Simulation summary

An O atom (bonded to 2 In and 1 Ga; 3.32 Å from the defect) at an O vacancy (charge +2; the missing O was bonded to 3 In and 1 Ga; nearest metals In at 2.1 Å, In at 2.5 Å, In at 2.5 Å, Ga at 2.8 Å and Ga at 3.7 Å) in a-InGaZnO (In:Ga:Zn = 3:2:1) was studied in DFT (r2SCAN) (remark: not checked against measurements; a learned potential made the glass; without the cell's charged background, about 0.2 eV higher per unit of positive charge; with the core hole its sign may differ), where its initial-state O 1s binding energy relative to the average for oxygen in the defect-free film equals -0.26 eV and its change in the atom's initial-state O 1s binding energy on introducing the defect equals 0.02 eV.
Within PBEsol ΔSCF on r2SCAN+rVV10 geometries, an O atom (bonded to H and C, and to Ta of the surface) of intact adsorbed HCOOH on TaN(100) (cubic, clean, distorted) (0.65 nm⁻² coverage) (remark: its lab check passed, but had no case like this; the thin slab distorts; the surface is metastable, as it has a lower form; the slab is probably too thin, so it may be 0.4 eV off; at best metastable, as a reacted form is lower) is found to have a BE(O 1s) relative to the Fermi edge with single-line experimental calibration of 533.54 eV.
one F atom on unsupported defective graphene (single C vacancy) (at the top of the permeation barrier) was studied in r2SCAN+rVV10, where its magnetic moment from the integrated net spin density equals 1 Bohr magnetons.
Within ωB97M(2) with measured sublimation enthalpies and rev-vdW-DF2's formation energy of the solid, the deposition reaction MoO<sub>2</sub>Br<sub>2</sub> + 3 SiH<sub>4</sub> → MoSi<sub>2</sub> + SiBr<sub>2</sub> + 4 H<sub>2</sub> + 2 H<sub>2</sub>O (solid MoSi<sub>2</sub>, all other species gaseous) (remark: the same calculation in ωB97M-V missed its lab check) is found to have a Δ<sub>r</sub>H(298 K) of -1.84 eV.
An O atom (bonded to 2 In and 1 Ga; to 2 In and 2 Ga without the defect; 3.96 Å from the defect) at an O vacancy holding two H (charge +2; as one H on metal and a hydroxyl; the missing O was bonded to 1 In, 1 Ga and 1 Zn; nearest metals Ga at 1.6 Å, Zn at 2.0 Å, Zn at 3.0 Å, In at 3.0 Å and In at 3.6 Å) in amorphous InGaZnO4 of low density (5.24 g/cm³) was studied in HSE06 on r2SCAN geometries (remark: such values missed their lab check; a learned potential made the glass), where its ¹⁷O quadrupolar coupling constant C_Q equals -2.67 MHz.
Mg<sub>2</sub>Rh intermetallic (space group I4/mmm, No. 139) (DFT-r2SCAN optimised crystal structure) was studied in r2SCAN with spin–orbit coupling, where its specific Sharvin conductance, (001) plane equals 0.639 ×10¹⁵ S/m², its specific Sharvin conductance, (100) plane equals 0.558 ×10¹⁵ S/m², its specific Sharvin conductance, (110) plane equals 0.490 ×10¹⁵ S/m², its specific Sharvin conductance, (101) plane equals 0.550 ×10¹⁵ S/m² and its specific Sharvin conductance, (111) plane equals 0.510 ×10¹⁵ S/m².
The Si–H complex (Si<sub>B</sub>–H<sub>i</sub>) in h-BN (at the measured lattice, charge 0, C3v symmetry, local vibrational mode: the only one, mainly a stretch of Si-H) was studied in DFT (r2SCAN), where its harmonic wavenumber ν̃ equals 2535 cm^-1, its ω<sub>harm</sub> (defect H → D) equals 1819 cm^-1 and its harmonic frequency with one ²⁸Si atom 1.44 Å from the defect's H replaced by ³⁰Si equals 2533 cm^-1.
the reaction NH3* + Cl* → NH2* + HCl* on Mo(111) was studied in RPBE//rev-vdW-DF2 (remark: freeing the products takes more than this barrier; a reactant or product has no intact minimum), where its energy barrier measured from the isolated adsorbed reactants equals 1.79 eV.